| Formula | Space group | System | Method | Remark | Result |
|---|---|---|---|---|---|
| rhombohedral IrKS₂(112̄0) | R3̄m | film thickness 7.4 Å | DFT (r2SCAN) | - | ionization energy 3.70 eV |
| hexagonal Co₅Mo(101̄0) | P6̄2m | film thickness 7.5 Å | DFT-PBEsol | - | density of states within about 0.2 eV of the Fermi level 1.385 states/eV per atom; spin polarisation near the Fermi level -44.13 %; largest spin moment on one atom 1.483 μB |
| monoclinic TiZrO₄(001) | P2₁ | film thickness 5.1 Å | hybrid DFT (HSE06) | - | ionization energy 5.54 eV |
| hexagonal Rh₆LaSi₄ | P6̄m2 | arsenic substitutional on silicon (As_Si) (8-fold site), 1 out of 12 | DFT-PBEsol | - | density of states within about 0.4 eV of the Fermi level 0.368 states/eV per atom |
| Hf3Nb3CoSb2 | P-62m | - | HSE12s | - | density of states within about 0.4 eV of the Fermi level 0.312 states/eV per atom |
| tetragonal Ni₂ZrSi₂ | I4/mmm | hafnium substitutional on zirconium (Hf_Zr), 1 out of 5 | DFT (r2SCAN) | - | substitution energy 0.36 eV |
| monoclinic In₅P₂As₂Sb | Cm | - | PBEsol+D3 | doubtful: it includes the strain energy of another functional's geometry | energy of formation -0.17 eV/atom |
| Ta2MoMn | P4/mmm | - | MACE-MPA-0 (machine-learned potential) | - | lowest optical phonon at the zone centre (negative if imaginary) 102.4 cm⁻¹ |
| FrNa2AsS4 | I-42m | P substituting for S, 1 in 16 | hybrid DFT (HSE06) | - | calculated widest gap near the Fermi level 1.571 eV; calculated gap between filled and empty levels 1.571 eV; net spin moment of the cell 1 μB; largest spin moment on one atom 0.436 μB |
| orthorhombic BeRbF₃ | P2₁2₁2₁ | neutral fluorine vacancy defect (Vac_F) (site 1 of 3), 40-atom supercell, elemental reference states | hybrid DFT (HSE06) | - | defect formation energy 7.13 eV |
| monoclinic Zn₂Mg₄S₄TeSe | Cm | - | DFT-PBEsol | - | energy of formation -1.08 eV/atom |
| monoclinic TeSe₂ | C2 | isolated sheet, 1-layer-thick film | r²SCAN+D3(BJ)+SOC | - | hole mass (harmonic mean over directions) 1.034 m_e |
| orthorhombic NiRbCsCl₅ | Imm2 | - | PET-OMat-S (machine-learned potential) | - | shear modulus (Hill average) 4.53 GPa; Young's modulus (Hill average) 11.83 GPa; highest zone-centre vibration of the computed cell 339.6 cm⁻¹; energy of mixing from Cs2NiCl5 and Rb2NiCl5 in the I4mm structure 3.483 meV/atom; Poisson's ratio (Hill average) 0.306; longitudinal speed of sound in a polycrystal 2.378 km/s |
| ZrAuIn | F-43m | - | DFT (r2SCAN) | - | volume 22.6 Å³/atom |
| CaY2Au3 | P4/mmm | - | WC | - | density of states within about 0.2 eV of the Fermi level 0.677 states/eV per atom |
| rhombohedral In₃YTe₄ | R3̄m | neutral tellurium vacancy defect (Vac_Te) (next to 3 In and 3 Y), 32-atom supercell | HSEsol | - | density of states within about 0.4 eV of the Fermi level 0.249 states/eV per atom |